Computed values

VRe2 (space group Fd-3m, No. 227), lattice fixed to that of VMn2; PBEsol+SOC; density of electronic states g(E) within roughly 0.2 eV on either side of the Fermi level 1.088 states/eV per atom